First-principles data

Task: estimate the PBEsol result for ZrCuSi2 [P4/nmm].
Answer: D(E) averaged from about 0.4 eV below to about 0.4 eV above EF 0.391 states/eV per atom

Q: What does WC give for Cs at the Rb position (Cs_Rb) in Mo3RbTe3 [P6_3/m] (1-in-4 replacement) (remark: doubtful: it includes the strain energy of another functional's geometry)?
A: The ΔE_sub is -0.1 eV.

Task: estimate the PBEsol result for PbTi3 [P6_3/mmc].
Answer: heat of formation -0.1 eV per atom

Task: estimate the PBE result for Ge at the P position (Ge_P) in Cs2PSTi [P2/m] (1-in-5 replacement).
Answer: D(E) averaged from about 0.4 eV below to about 0.4 eV above EF 0.607 states/eV per atom, spin polarization near the Fermi level 41.45 %, total magnetization of the cell 6.013 Bohr magnetons and maximum local spin moment 0.976 Bohr magnetons

Task: estimate the PBEsol result for Br2Cd3Cl2F2 [Fmmm].
Answer: mean Cl–neighbor distance (3 nearest neighbors) 2.616 Å

Q: What does PBE+rVV10L give for I at the Te position (I_Te) in PbSe2SnTe [R3m] (1-in-7 replacement)?
A: The D(E) averaged from about 0.4 eV below to about 0.4 eV above EF is 0.489 states/eV per atom.

Task: estimate the PBEsol result for AlGa2InS6 [R3] (remark: doubtful).
Answer: ⟨ε∞⟩ 9.588 and static refractive index n(0) averaged over directions 3.096

Q: What does PBEsol give for the OsSbSe (100) surface [P2_1/c] (slab thickness = 11.7 Å)?
A: The surface energy per unit area is 1.4 J m-2.

Q: What does PBE+U give for the (10-10) facet of zincite (zinc oxide) (slab thickness = 8.4 Å)?
A: The conduction band minimum below the vacuum level is 4.6 eV.
Experiment gives it an electron affinity of 4.6 eV (single crystal, (10-10) face, sputtered and annealed, extrapolated to time zero after annealing, ARUPS).

Q: What does PBEsol give for HfO4V [Cmmm] (remark: doubtful)?
A: The D(E) averaged from about 0.4 eV below to about 0.4 eV above EF is 0.444 states/eV per atom and the spin polarization near the Fermi level is 97.98 %.

Task: estimate the PBEsol result for RuCuAl4 [I422].
Answer: lowest optical-branch frequency at the BZ center (negative for an imaginary mode) 148.5 1/cm

Q: What does PBE give for the (11-20) surface of HgGeNAs [P3m1] (7.7 Å film)?
A: The avg. NN distance rNN is 2.063 Å, the film thickness measured between the outermost atomic centers is 6.420 Å and the shortest interatomic contact is 1.768 Å.

Task: estimate the PBE result for AgNi4Zn5 [P4/mmm].
Answer: a-axis lattice constant 2.747 Å and unit-cell parameter c 17.13 Å

Q: What does LDA give for Co at the Al position (Co_Al) (site 1 of 3) in AlInN2 [P3m1] (1-in-9 replacement)?
A: The total magnetization of the cell is 3.988 Bohr magnetons and the maximum local spin moment is 2.668 Bohr magnetons.

Q: What does WC give for bcc Fe [Im-3m]?
A: The D(E) averaged from about 0.2 eV below to about 0.2 eV above EF is 0.950 states/eV per atom, the ⟨vF⟩ is 4.161 10⁵ m/s, the spin polarization near the Fermi level is 44.95 % and the maximum local spin moment is 2.142 Bohr magnetons.
Experimentally, it has an ordered moment of 2.18 μB (for Fe, spin moment, 3d plus 4s, neutron diffraction).

Q: What does PBE give for a neutral Pd vacancy in PdSe2 [Pa-3] (24-atom cell)?
A: The mean outward displacement of first-shell atoms from the defect site is 0.042 Å and the maximum atomic displacement in the host lattice is 0.070 Å.

Q: What does PBE+D3(BJ) give for As at the Se position (As_Se) (site 4 of 4) in SSeTa [P3m1] (1-in-12 replacement)?
A: The ΔE_sub is 1.6 eV.

Q: What does PW91 give for the AlAsGaN (11-20) surface [R3m] (slab thickness = 5.3 Å)?
A: The ionization energy is 4.9 eV.

Task: estimate the HSE06@PBE result for the GaIn2N3 (100) surface [Cmc2_1] (slab thickness = 15.6 Å).
Answer: calculated energy band gap 1.2 eV

Task: estimate the PBE result for the CdNa2S4Sn (001) surface [I-42m] (slab thickness = 9.9 Å) (remark: doubtful: it includes the strain energy of another functional's geometry).
Answer: surface energy per unit area 0.7 J m-2

Task: estimate the PBEsol result for the AsGaInN (11-20) surface [P3m1] (slab thickness = 3.8 Å).
Answer: ionization energy 5.4 eV

Q: What does PET-OMAD-S (machine-learned potential) give for Ge6PbSi4Sn [Pm]?
A: The aggregate shear-wave velocity VS is 2.559 km s⁻¹ and the Debye temperature derived from elastic moduli is 294.8 K.

Q: What does r2SCAN give for the CsCl-type CoHf (110) surface (slab thickness = 13.2 Å) (remark: not the ground state; doubtful)?
A: The magnetic moment per atom is 0.3 Bohr magnetons per atom.

Task: estimate the PBE result for the ε-dititanium nitride (100) surface (slab thickness = 5.0 Å).
Answer: vacuum work function 3.3 eV